DFT results

formula, symmetry, case, functional, CBM depth below vacuum [eV]
BiRbF6(11-20) slab, "R-3, #148", 7.8 Å thin film, DFT-HSE06, 5.94
ordered Si1.5Ge0.5C(100) slab, "Pmn21, #31", 6.2 Å thin film, DFT (LDA), 4.67
Y2MgF8(010) slab, "C2/m, #12", 10.5 Å thin film, DFT-HSE06, 1.63
ordered CdS0.2Te0.8(100) slab, "I-4m2, #119", 6.8 Å thin film, HLE16, 4.60